Relaxed structures from a DFT study of these cases:
- N on O's site with added H near the interface of amorphous Al2O3 on amorphous In3GaZn2O8
- N on O's site near the interface of amorphous Al2O3 on amorphous In3GaZn2O8

They can include metastable forms and reference structures, such as a clean host or a free molecule. Learned potentials proposed many of the starting structures, and made any amorphous part.

A periodic cell (Al52Ga10HIn30NO157Zn20, charge +5, net moment 1 μB), relaxed in r2SCAN:
271
Lattice="11 0 0 0 11 0 0 0 26.1985" pbc="T T T"
O 7.641 9.357 0.243
O 0.364 10.049 0.237
In 8.25 3.227 0.443
In 2.667 3.798 0.499
Zn 6.823 0.031 0.733
Zn 3.497 0.384 0.714
O 5.685 7.225 0.703
Ga 5.872 5.363 1.003
In 9.495 9.052 1.045
O 9.515 4.67 1.124
In 0.153 6.077 1.067
O 6.122 2.898 1.198
In 3.608 7.515 1.162
O 1.446 7.732 1.244
O 3.991 5.244 1.337
Zn 10.963 3.032 1.539
O 3.314 9.718 1.741
O 3.341 2.167 1.817
Zn 1.366 9.704 2.015
O 9.443 2.014 2.128
O 1.099 4.44 2.281
O 9.709 7.254 2.337
O 1.026 0.751 2.51
O 5.97 10.942 2.496
O 6.789 5.59 2.65
Zn 8.691 5.524 2.694
O 8.929 10.326 2.663
In 5.342 1.985 2.879
Ga 10.318 0.465 3.146
O 4.322 7.271 3.224
Ga 2.373 1.671 3.345
Zn 4.066 5.135 3.263
In 4.372 9.654 3.516
O 0.192 9.487 3.642
Zn 8.924 2.732 3.861
Ga 10.132 7.942 4.021
O 3.802 0.7 4.122
In 7.394 10.556 4.089
O 7.181 1.798 4.18
O 4.803 3.608 4.178
O 9.55 4.54 4.236
In 0.711 4.808 4.324
In 6.439 6.939 4.303
O 1.779 2.834 4.657
O 2.721 5.34 4.744
O 6.008 9.069 4.683
O 10.186 1.376 4.776
O 0.384 6.868 4.854
Zn 3.222 7.113 4.942
O 8.505 7.788 4.929
O 3.204 8.956 5.249
Zn 1.37 9.597 5.154
O 6.989 5.169 5.53
In 6.395 3.134 5.584
In 3.33 3.822 6.011
O 5.035 6.762 5.974
Zn 3.767 0.612 6.134
Zn 1.017 1.818 6.12
O 7.983 10.506 6.107
O 1.891 0.067 6.316
In 8.92 5.056 6.277
In 9.169 1.102 6.587
O 4.745 2.3 6.56
O 0.077 4.49 6.559
O 10.912 9.157 6.587
O 8.258 2.988 6.703
Zn 0.343 7.242 6.805
In 4.988 8.646 6.75
In 8.741 8.687 6.995
Zn 5.906 5.561 7.282
O 2.225 2.772 7.509
O 9.505 6.713 7.482
O 4.722 10.559 7.465
O 10.948 1.159 7.701
O 1.457 5.885 7.697
Ga 0.753 10.431 7.734
O 4.231 4.688 7.846
N 0.64 4.818 7.767
O 6.841 8.657 7.987
O 7.385 4.947 8.352
O 8.376 0.889 8.523
In 6.582 10.824 8.453
In 4.077 2.577 8.688
O 4.176 7.968 8.677
In 7.771 2.957 8.939
O 1.618 9.437 8.946
O 6.002 1.801 9.023
O 9.506 9.49 8.995
In 0.75 2.885 9.072
Zn 8.914 5.855 9.167
In 3.406 5.982 9.28
In 3.641 9.969 9.403
O 3.028 0.942 9.496
O 9.703 3.991 9.577
In 6.108 7.903 9.982
In 9.465 0.327 10.242
O 1.908 4.208 10.317
O 5.691 9.986 10.274
O 8.097 7.141 10.43
Ga 9.523 8.349 10.424
O 0.172 1.42 10.462
H 9.919 3.998 10.536
O 5.17 6.148 10.537
Zn 1.392 8.424 10.582
O 4.535 3.231 10.659
O 10.878 7.168 10.726
O 7.987 1.867 10.902
Zn 1.872 0.616 11.013
Zn 5.877 1.885 11.028
O 2.528 6.883 10.981
O 2.505 9.812 11.518
Ga 3.044 3.382 11.638
O 9.578 9.733 11.68
In 0.994 5.621 11.761
Zn 8.013 6.333 12.233
O 10.576 4.04 12.304
In 4.246 6.649 12.328
O 2.276 1.91 12.411
In 8.907 2.773 12.463
O 5.932 8.151 12.471
Zn 5.734 10.091 12.49
O 5.455 0.963 12.62
O 7.675 4.547 12.618
O 3.12 4.817 12.793
O 10.111 1.336 13.401
Ga 9.866 9.07 13.384
O 8.616 7.656 13.465
Ga 0.95 1.548 13.629
In 2.462 9.399 13.579
O 0.561 8.412 13.716
O 0.677 5.753 13.852
O 3.458 7.582 13.936
Al 10.822 4.273 14.082
Ga 5.845 1.844 14.16
O 5.541 3.679 14.24
O 7.699 2.348 14.307
Al 7.31 4.201 14.326
O 1.444 0.015 14.468
Zn 3.73 4.315 14.522
In 6.897 8.261 14.509
O 6.306 10.254 14.562
O 0.905 3.035 14.708
O 9.283 4.515 14.906
Al 0.643 7.107 14.919
O 9.411 9.939 14.924
In 9.151 1.008 15.304
O 7.123 5.69 15.338
O 3 9.328 15.667
O 10.127 7.205 15.837
Al 3.569 7.595 15.84
O 5.229 1.426 15.879
O 3.974 5.728 15.921
Al 8.851 5.957 15.945
O 5.52 7.618 15.974
O 1.851 6.815 16.121
O 2.987 3.472 16.249
Al 1.793 10.498 16.215
Al 6.114 10.892 16.205
Al 9.689 8.896 16.359
Al 1.169 2.639 16.5
Al 5.658 5.804 16.476
O 8.002 8.326 16.571
O 10.358 2.076 16.659
Al 2.305 5.166 16.714
O 7.756 0.327 16.765
O 1.986 1.118 16.834
Al 4.523 2.752 16.922
O 0.265 9.662 16.894
O 0.604 4.3 17.058
O 5.698 4.089 17.192
O 5.465 9.768 17.383
Al 9.728 3.54 17.459
O 8.807 5.091 17.481
Al 6.496 8.209 17.502
O 7.996 2.804 17.827
O 3.772 7.709 17.844
O 6.545 6.333 17.996
Al 7.213 4.375 18.128
O 2.563 10.22 18.168
Al 7.847 1.145 18.345
Al 4.049 9.354 18.345
O 4.159 1.941 18.417
O 2.511 5.266 18.451
Al 0.804 9.55 18.629
Al 2.484 1.07 18.68
O 1.373 2.526 18.78
Al 2.679 6.918 18.976
Al 1.092 4.325 19.114
O 6.421 0.534 19.194
O 10.134 3.44 19.232
O 1.292 7.949 19.184
O 6.798 8.492 19.247
O 10.107 9.021 19.229
O 9.293 0.81 19.326
O 0.757 0.138 19.523
Al 10.842 1.79 19.535
O 0.006 5.684 19.518
Al 7.18 6.767 19.708
Al 5.009 1.482 19.944
O 7.466 4.674 19.884
Al 10.634 7.386 19.943
Al 9.392 4.992 20.03
O 8.887 6.759 20.064
O 4.495 9.305 20.141
Al 9.45 10.285 20.24
Al 6.351 9.933 20.304
O 3.294 0.827 20.391
O 3.417 6.725 20.554
O 1.863 4.231 20.884
O 5.913 6.343 20.898
O 5.844 2.777 20.953
O 7.951 10.159 21.075
O 0.428 1.822 21.257
Al 6.09 4.588 21.312
Al 4.804 7.721 21.289
Al 0.939 0.103 21.401
O 5.504 0.295 21.409
Al 3.755 10.434 21.477
Al 2.948 5.426 21.642
O 2.064 9.742 21.565
O 9.732 4.627 21.735
O 0.124 7.349 21.672
O 10.402 10.316 21.713
O 6.158 8.728 21.968
Al 1.408 2.99 22.052
Al 6.447 1.603 22.23
O 4.373 4.533 22.242
Al 1.703 8.06 22.405
O 8.137 2.071 22.603
Al 0.144 5.65 22.551
O 3.63 8.153 22.617
Al 7.588 9.449 22.644
O 7.132 4.691 22.846
O 1.902 6.216 22.812
Al 8.69 3.787 22.876
O 2.795 2.32 22.983
O 0.637 3.917 23.269
O 3.914 10.809 23.327
O 0.953 0.349 23.442
Al 10.505 9.957 23.423
Al 4.182 3.292 23.487
O 9.029 8.801 23.486
O 7.056 10.942 23.601
O 5.613 2.236 23.701
Al 2.584 0.787 23.865
O 0.773 8.739 23.896
O 10.138 5.79 24.036
Al 8.415 1.228 24.189
Al 4.176 7.804 24.23
Al 6.614 5.62 24.275
O 5.077 6.348 24.273
Al 5.387 10.694 24.297
Al 9.37 7.293 24.413
O 9.196 3.305 24.541
O 9.797 0.213 24.593
Al 10.9 3.957 24.839
O 7.669 6.968 24.849
O 5.441 9.002 24.783
O 4.103 3.319 25.277
Al 0.421 0.682 25.398
O 2.886 8.044 25.408
O 2.24 0.767 25.562
Al 5.679 2.414 25.624
Al 1.118 8.444 25.641
O 7.477 1.573 25.678
O 6.677 4.531 25.7
Al 6.626 8.115 25.743
O 5.151 0.613 25.834
O 1.107 4.882 25.83
O 0.202 2.403 25.898
O 10.359 7.675 25.867

A periodic cell (Al52Ga10HIn30NO157Zn20, charge +6), relaxed in r2SCAN:
271
Lattice="11 0 0 0 11 0 0 0 26.1985" pbc="T T T"
O 0.26 10.048 0.23
In 8.279 3.317 0.323
O 7.484 9.353 0.284
In 2.527 3.793 0.527
Zn 6.736 0.094 0.684
Zn 3.456 0.388 0.665
O 5.606 7.078 0.695
O 9.11 5.036 1.004
Ga 5.746 5.188 1
In 3.478 7.403 1.048
In 9.364 9.072 1.015
In 10.945 6.033 1.063
O 5.983 3.123 1.227
O 1.295 7.687 1.229
O 3.864 5.202 1.369
Zn 10.962 2.611 1.543
O 3.201 9.764 1.704
O 3.261 2.127 1.841
O 9.145 2.129 1.894
Zn 1.29 9.641 1.924
O 0.846 4.237 2.208
O 9.57 7.336 2.372
O 5.888 0.018 2.456
O 0.807 0.861 2.455
Zn 8.433 5.588 2.699
O 8.889 10.278 2.748
In 5.272 2.029 2.839
O 6.501 5.661 2.896
O 3.901 7.362 3.116
Ga 2.298 1.545 3.309
Zn 4.215 5.311 3.31
Ga 10.338 0.21 3.363
In 4.287 9.535 3.447
Zn 8.753 2.665 3.665
O 0.238 9.521 3.747
Ga 10.1 7.961 4.009
O 3.677 0.579 4.145
O 9.343 4.479 4.133
In 7.274 10.586 4.083
O 7.03 1.798 4.238
O 4.75 3.627 4.192
In 0.538 4.596 4.239
Zn 2.403 7.168 4.369
O 2.595 5.265 4.527
O 5.969 9.023 4.524
In 6.575 7.002 4.599
O 9.987 1.362 4.733
O 1.665 2.614 4.688
O 0.445 6.852 4.662
O 8.586 7.828 5.062
O 3.062 8.784 5.237
Zn 1.31 9.572 5.381
In 6.302 3.243 5.591
In 3.118 3.75 5.785
O 7.086 5.213 5.84
Zn 3.751 0.574 6.083
O 7.904 10.424 6.17
Zn 1.079 1.666 6.262
In 9.095 4.77 6.298
O 5.213 6.861 6.287
O 0.165 4.589 6.367
In 9.088 1.075 6.583
O 4.569 2.452 6.581
O 1.919 10.934 6.608
Zn 0.286 6.649 6.69
O 8.069 2.912 6.757
O 0.103 8.824 6.77
In 4.321 8.553 6.908
In 8.878 8.585 7.111
O 4.671 10.529 7.399
N 3.004 5.43 7.482
Zn 6.255 5.935 7.525
O 9.429 6.546 7.52
O 2.129 2.859 7.631
O 10.874 1.092 7.67
O 2.172 6.326 7.769
Ga 0.607 10.247 8.007
In 6.595 10.731 8.121
O 7.107 8.608 8.325
O 3.857 5.159 8.356
O 8.353 0.765 8.539
In 3.972 2.422 8.65
O 5.952 1.759 8.842
In 7.708 2.877 8.944
In 0.327 3.04 8.853
O 3.897 8.241 8.938
O 9.476 3.995 8.98
O 6.802 4.968 9.035
O 9.971 9.515 8.986
Zn 8.841 5.794 9.262
H 2.325 4.538 9.591
O 1.59 10.023 9.555
Zn 2.432 7.366 9.774
In 3.773 10.104 9.847
O 3.318 1.116 10.113
O 1.595 4.173 10.099
O 5.944 10.363 10.201
In 9.376 0.244 10.283
O 10.834 1.692 10.424
Ga 10.405 8.307 10.396
O 8.801 7.263 10.511
In 6.963 8.478 10.472
O 4.563 3.247 10.551
In 5.217 5.117 10.585
O 0.752 7.107 10.597
Zn 1.43 0.647 10.664
Zn 6.025 1.341 10.833
O 7.946 1.8 10.919
O 3.42 6.262 11.126
O 6.211 6.679 11.346
O 9.924 9.673 11.622
Ga 3.478 2.391 11.916
In 1.55 5.317 11.936
O 3.639 9.558 11.965
In 9.18 2.878 12.174
Zn 8.18 6.349 12.239
O 2.094 1.22 12.377
O 10.794 4.115 12.371
O 7.824 4.518 12.446
In 4.56 7.585 12.377
O 6.293 8.891 12.545
O 5.066 1.427 12.607
O 2.987 3.943 12.773
Zn 5.227 10.477 12.898
O 9.997 1.307 13.313
Ga 9.914 9.067 13.376
O 8.635 7.706 13.473
In 2.346 9.432 13.637
Ga 0.818 1.4 13.666
O 0.558 8.314 13.686
O 1.012 5.638 14.038
O 3.371 7.546 13.971
O 5.614 3.934 14.103
Al 10.948 4.26 14.132
Ga 5.845 2.105 14.211
Al 7.437 4.28 14.192
O 7.682 2.436 14.275
Zn 3.75 4.474 14.416
In 7.106 8.664 14.586
O 6.175 10.589 14.616
O 1.181 10.874 14.579
O 0.863 2.883 14.712
O 9.349 4.586 14.803
O 9.297 9.95 14.873
Al 0.68 7.08 14.956
In 9.06 1.092 15.26
O 7.195 5.735 15.265
O 3.03 9.412 15.661
O 10.117 7.249 15.814
O 5.144 1.648 15.88
O 3.983 5.804 15.867
Al 8.886 5.958 15.886
Al 3.591 7.667 15.853
O 5.57 7.736 15.864
O 2.924 3.569 16.231
O 1.858 6.939 16.213
Al 5.989 0.119 16.294
Al 5.709 5.893 16.347
Al 1.769 10.505 16.28
Al 9.694 8.944 16.36
Al 1.142 2.661 16.514
O 7.991 8.511 16.611
O 10.296 2.089 16.664
Al 2.269 5.229 16.67
O 7.679 0.442 16.751
O 1.99 1.15 16.815
Al 4.438 2.923 16.949
O 0.226 9.694 16.918
O 0.538 4.349 16.975
O 5.67 4.203 17.147
Al 9.688 3.57 17.449
O 8.79 5.128 17.428
O 5.396 9.868 17.366
Al 6.45 8.3 17.474
O 7.949 2.872 17.832
O 3.799 7.763 17.831
O 6.548 6.435 17.914
Al 7.181 4.456 18.078
O 2.508 10.25 18.159
Al 7.804 1.218 18.348
Al 4.01 9.413 18.35
O 4.107 2.041 18.41
O 2.457 5.311 18.413
Al 2.443 1.127 18.664
O 1.312 2.577 18.714
Al 0.751 9.597 18.656
Al 2.643 6.967 18.92
Al 1.04 4.379 19.09
O 6.361 0.597 19.172
O 10.096 3.489 19.216
O 1.252 7.99 19.166
O 6.726 8.567 19.229
O 10.06 9.074 19.235
O 9.234 0.854 19.332
O 0.714 0.199 19.512
Al 10.788 1.833 19.509
O 10.95 5.731 19.495
Al 7.127 6.832 19.66
O 7.409 4.754 19.833
Al 4.956 1.552 19.919
Al 10.581 7.432 19.918
Al 9.332 5.045 20.012
O 8.833 6.817 20.031
O 4.434 9.374 20.137
Al 9.366 10.322 20.237
Al 6.282 10 20.298
O 3.256 0.881 20.354
O 3.362 6.777 20.51
O 1.816 4.267 20.834
O 5.852 6.41 20.849
O 5.79 2.857 20.901
O 7.875 10.195 21.082
O 0.363 1.877 21.234
Al 6.026 4.66 21.264
Al 4.73 7.771 21.263
Al 0.853 0.16 21.404
O 5.452 0.374 21.404
Al 3.692 10.499 21.465
Al 2.882 5.479 21.593
O 0.055 7.412 21.642
O 1.995 9.815 21.552
O 9.666 4.659 21.713
O 10.323 10.364 21.702
Al 1.352 3.044 22.014
O 6.059 8.774 21.974
Al 6.339 1.723 22.204
O 4.296 4.581 22.207
Al 1.629 8.115 22.371
Al 0.078 5.713 22.517
O 8.039 2.091 22.643
O 3.543 8.211 22.586
Al 7.497 9.461 22.637
O 7.068 4.739 22.787
O 1.839 6.272 22.761
O 2.719 2.348 22.949
Al 8.619 3.821 22.861
O 0.612 3.99 23.23
O 3.85 10.85 23.316
O 0.867 0.396 23.437
Al 10.4 9.951 23.396
Al 4.068 3.364 23.477
O 8.937 8.804 23.459
O 5.516 2.334 23.669
O 6.965 10.902 23.657
Al 2.515 0.827 23.851
O 0.688 8.774 23.874
O 10.096 5.862 23.997
Al 8.261 1.153 24.18
Al 6.497 5.635 24.22
O 4.966 6.375 24.217
Al 4.059 7.823 24.196
Al 5.291 10.694 24.323
Al 9.246 7.299 24.397
O 9.171 3.429 24.52
O 9.693 0.204 24.576
Al 10.875 4.008 24.791
O 7.546 6.975 24.822
O 5.287 9.007 24.858
Al 0.347 0.677 25.319
O 3.959 3.354 25.27
O 2.745 8.001 25.37
O 2.162 0.747 25.546
Al 5.625 2.567 25.571
O 6.513 4.448 25.56
Al 0.975 8.41 25.611
O 7.375 1.657 25.655
O 5.086 0.704 25.811
O 0.164 2.407 25.821
O 1.01 4.934 25.835
O 10.222 7.703 25.849
Al 6.495 8.075 25.772

A periodic cell (Al52Ga10HIn30NO157Zn20, charge +4), relaxed in r2SCAN:
271
Lattice="11 0 0 0 11 0 0 0 26.1985" pbc="T T T"
O 7.638 9.372 0.218
O 0.359 10.047 0.214
In 8.211 3.205 0.539
In 2.658 3.814 0.498
Zn 6.818 0.043 0.727
Zn 3.501 0.395 0.71
O 5.671 7.237 0.686
Ga 5.864 5.376 0.986
In 0.136 6.068 1.03
In 9.485 9.05 1.035
O 9.508 4.668 1.107
O 6.102 2.889 1.195
In 3.589 7.52 1.157
O 1.427 7.729 1.22
O 3.986 5.255 1.329
Zn 10.972 2.974 1.541
O 3.299 9.722 1.728
O 3.329 2.166 1.804
Zn 1.357 9.715 1.996
O 9.41 2.024 2.136
O 1.116 4.411 2.223
O 9.708 7.255 2.321
O 0.985 0.796 2.468
O 5.95 10.942 2.482
O 6.786 5.578 2.624
Zn 8.692 5.526 2.691
O 8.916 10.32 2.654
In 5.324 1.979 2.881
Ga 10.309 0.44 3.164
O 4.302 7.271 3.213
Ga 2.349 1.678 3.328
Zn 4.093 5.154 3.266
In 4.364 9.654 3.509
O 0.193 9.513 3.629
Zn 8.929 2.732 3.89
Ga 10.129 7.957 4.001
O 3.764 0.698 4.112
In 7.38 10.562 4.09
O 7.178 1.797 4.168
O 4.784 3.6 4.175
O 9.58 4.548 4.247
In 0.725 4.823 4.248
In 6.439 6.943 4.293
O 1.746 2.842 4.647
O 6.002 9.068 4.684
O 10.199 1.369 4.786
O 2.705 5.341 4.752
O 0.407 6.88 4.807
Zn 3.219 7.119 4.944
O 8.524 7.768 4.939
O 3.205 8.966 5.249
Zn 1.374 9.604 5.153
O 6.952 5.152 5.502
In 6.391 3.102 5.596
In 3.342 3.788 5.968
O 5.015 6.761 5.969
Zn 3.761 0.572 6.121
Zn 1.014 1.793 6.118
O 7.971 10.51 6.12
O 1.884 0.059 6.34
In 8.873 5.087 6.255
In 9.173 1.097 6.601
O 4.725 2.266 6.559
O 0.148 4.547 6.624
O 10.914 9.156 6.569
O 8.286 3.001 6.702
Zn 0.314 7.241 6.737
In 5 8.635 6.765
In 8.743 8.691 6.996
Zn 5.882 5.55 7.258
O 2.193 2.798 7.496
O 9.522 6.702 7.485
O 4.705 10.548 7.487
O 10.953 1.144 7.732
O 4.204 4.678 7.845
N 0.74 4.79 7.751
O 1.376 5.91 7.8
Ga 0.738 10.401 7.758
O 6.856 8.665 8.009
O 7.36 4.952 8.348
In 6.58 10.835 8.446
O 8.381 0.887 8.54
In 4.067 2.568 8.676
O 4.217 7.954 8.719
In 7.779 2.961 8.925
O 1.651 9.403 8.939
O 5.997 1.809 9.023
O 9.575 9.486 8.996
In 0.777 2.787 9.114
Zn 8.882 5.854 9.157
In 3.521 5.962 9.343
In 3.648 9.988 9.406
O 2.961 0.964 9.491
O 9.744 3.995 9.54
In 6.137 7.924 9.999
In 9.44 0.307 10.265
O 1.88 4.16 10.348
O 5.69 10.008 10.293
O 8.127 7.143 10.446
Ga 9.567 8.337 10.423
O 0.151 1.381 10.536
H 9.949 4.011 10.499
O 4.524 3.249 10.647
O 5.251 6.148 10.608
Zn 1.442 8.387 10.569
O 10.918 7.166 10.773
O 7.982 1.892 10.907
Zn 1.863 0.581 11.049
Zn 5.89 1.924 11.029
O 2.569 6.846 11.003
O 2.526 9.792 11.528
Ga 3.041 3.357 11.647
O 9.555 9.708 11.699
In 1.014 5.598 11.782
Zn 8.026 6.325 12.237
O 10.584 4.035 12.343
O 2.296 1.883 12.438
In 4.275 6.64 12.366
In 8.923 2.771 12.467
O 5.93 8.183 12.501
Zn 5.726 10.12 12.457
O 5.452 0.991 12.62
O 7.695 4.544 12.652
O 3.129 4.796 12.804
O 10.113 1.329 13.42
Ga 9.864 9.045 13.394
O 8.618 7.628 13.504
Ga 0.952 1.541 13.639
In 2.464 9.388 13.585
O 0.563 8.405 13.741
O 0.696 5.741 13.884
O 3.449 7.568 13.955
Al 10.829 4.268 14.117
Ga 5.857 1.835 14.173
O 7.71 2.342 14.326
O 5.551 3.673 14.265
Al 7.321 4.189 14.351
O 1.443 0.003 14.474
Zn 3.735 4.295 14.53
In 6.894 8.291 14.503
O 6.315 10.288 14.572
O 0.912 3.021 14.728
Al 0.651 7.102 14.94
O 9.407 9.928 14.932
O 9.3 4.505 14.965
In 9.159 0.998 15.313
O 7.128 5.671 15.364
O 3.011 9.328 15.675
Al 3.574 7.593 15.847
O 5.236 1.431 15.898
O 3.975 5.724 15.924
O 10.14 7.202 15.864
Al 8.847 5.974 15.968
O 5.526 7.616 15.971
O 1.859 6.822 16.145
Al 1.798 10.494 16.214
Al 6.121 10.901 16.22
O 2.99 3.47 16.263
Al 9.695 8.892 16.368
Al 1.177 2.633 16.522
Al 5.658 5.801 16.479
O 8.009 8.308 16.578
O 10.365 2.068 16.676
Al 2.31 5.165 16.715
O 7.767 0.321 16.777
O 1.998 1.111 16.836
Al 4.524 2.752 16.935
O 0.271 9.665 16.895
O 0.605 4.306 17.05
O 5.69 4.092 17.213
Al 9.729 3.553 17.436
O 5.469 9.765 17.383
O 8.81 5.109 17.511
Al 6.498 8.205 17.5
O 7.997 2.812 17.811
O 3.78 7.705 17.847
O 6.539 6.336 18.001
Al 7.212 4.379 18.132
O 2.568 10.216 18.174
Al 7.848 1.157 18.346
Al 4.052 9.352 18.343
O 4.156 1.941 18.429
O 2.512 5.265 18.452
Al 0.808 9.555 18.629
Al 2.484 1.066 18.684
O 1.376 2.531 18.76
Al 2.676 6.919 18.972
Al 1.086 4.33 19.106
O 6.419 0.543 19.185
O 10.14 3.447 19.213
O 1.291 7.952 19.18
O 6.797 8.495 19.245
O 10.106 9.029 19.221
O 9.292 0.819 19.324
O 0.759 0.147 19.512
Al 10.841 1.796 19.518
O 0.005 5.695 19.499
Al 7.175 6.771 19.71
O 7.462 4.673 19.885
Al 10.631 7.392 19.935
Al 5.007 1.486 19.954
Al 9.39 5 20.001
O 8.883 6.766 20.051
O 4.494 9.305 20.136
Al 9.446 10.292 20.233
Al 6.347 9.937 20.298
O 3.282 0.83 20.397
O 3.413 6.729 20.55
O 1.855 4.235 20.875
O 5.909 6.344 20.896
O 5.843 2.773 20.961
O 7.947 10.17 21.065
O 0.426 1.83 21.239
Al 6.088 4.585 21.312
Al 4.803 7.723 21.288
Al 0.941 0.112 21.399
O 5.497 0.294 21.394
O 2.058 9.736 21.545
Al 3.75 10.431 21.472
Al 2.939 5.43 21.636
O 9.737 4.633 21.702
O 0.115 7.353 21.662
O 10.401 10.321 21.7
Al 1.399 2.995 22.045
O 6.159 8.735 21.958
Al 6.458 1.582 22.244
O 4.366 4.539 22.232
Al 1.694 8.065 22.395
Al 0.128 5.652 22.543
O 8.143 2.093 22.57
O 3.625 8.16 22.61
Al 7.575 9.481 22.643
O 7.135 4.706 22.839
O 1.889 6.219 22.803
Al 8.695 3.81 22.853
O 2.789 2.333 22.976
O 0.618 3.918 23.258
O 3.913 10.817 23.314
O 0.962 0.355 23.408
Al 10.492 9.966 23.412
Al 4.178 3.301 23.482
O 9.014 8.816 23.477
O 7.036 10.986 23.567
O 5.612 2.256 23.693
Al 2.585 0.796 23.854
O 0.764 8.749 23.88
O 10.084 5.782 24.002
Al 8.476 1.345 24.197
Al 4.173 7.812 24.224
Al 6.606 5.621 24.273
O 5.069 6.351 24.252
Al 5.387 10.71 24.289
Al 9.348 7.298 24.396
O 9.197 3.252 24.505
O 9.804 0.236 24.569
Al 10.892 3.921 24.836
O 7.653 6.975 24.844
O 5.44 9.013 24.763
O 4.091 3.327 25.268
Al 0.425 0.67 25.393
O 2.878 8.047 25.392
O 2.239 0.751 25.546
Al 5.68 2.434 25.612
Al 1.109 8.444 25.626
O 7.481 1.589 25.672
O 6.663 4.519 25.687
Al 6.617 8.129 25.736
O 5.148 0.628 25.819
O 1.091 4.881 25.791
O 10.347 7.676 25.839
O 0.203 2.387 25.886
